DFT results

Compound	Space group	Case	Theory	Remark	Surface energy [J m⁻²]
In2GaNAs2(100) surface	Imm2	3.8 Å thin film	PBE+D4	doubtful: it includes the strain energy of another functional's geometry	0.53
AlGa3N4(010) surface	Cm	7.9 Å thin film	LDA	doubtful: it includes the strain energy of another functional's geometry	2.27